DFT results

We ran phonons alone in r2SCAN, at 300 K on YZr2N2 (space group Immm) and found that its electron MFP at 300 K (r²SCAN, incl. SOC correction if any) is 4.7 nm and its resistivity due to phonon scattering at 300 K, calculated with the r2SCAN functional and any correction for spin-orbit interaction is 36.98 micro-ohm cm.
We ran phonons alone in r2SCAN, at 300 K on LaCuSi (space group P6$_3$/mmc, no. 194) and found that its electron MFP at 300 K (r²SCAN, incl. SOC correction if any) is 9.2 nm and its phonon-limited electrical resistivity at 300 K is 49.10 micro-ohm cm.
When Hf$_3$Te$_2$ (space group I4/mmm, no. 139) is calculated with the Boltzmann equation for a metal (on r2SCAN's electron-phonon coupling, with PBEsol's spin-orbit correction), the electron MFP at 300 K (r²SCAN, incl. SOC correction if any) is 5.3 nm, the resistivity due to phonon scattering at 300 K, calculated with the r2SCAN functional and any correction for spin-orbit interaction is 63.87 micro-ohm cm, the r2SCAN square-wire resistivity ρ (w = 8 nm, T = 300 K, any SOC correction included) is 62.7 micro-ohm cm, the electron mean free time in the Drude model at 300 K is 8.8 fs, the resistivity along the most resistive direction divided by that along the least resistive (r²SCAN, any spin-orbit correction included) is 11.33 and the lowest principal value of ρ$_e$-ph at 300 K from r2SCAN with any correction for spin-orbit interaction is 44.46 micro-ohm cm.
We ran the Boltzmann equation for a metal (on r2SCAN's electron-phonon coupling, with PBEsol's spin-orbit correction) on epsilon-ditungsten carbide and found that its electron MFP at 300 K (r²SCAN, incl. SOC correction if any) is 2.0 nm, its resistivity due to phonon scattering at 300 K, calculated with the r2SCAN functional and any correction for spin-orbit interaction is 60.71 micro-ohm cm, its r2SCAN square-wire resistivity ρ (w = 8 nm, T = 300 K, any SOC correction included) is 67.8 micro-ohm cm, its Drude relaxation time at 300 K (r2SCAN, with any spin-orbit correction) is 4.0 fs, its resistivity along the most resistive direction divided by that along the least resistive (r²SCAN, any spin-orbit correction included) is 1.11 and its lowest principal value of ρ$_e$-ph at 300 K from r2SCAN with any correction for spin-orbit interaction is 56.72 micro-ohm cm.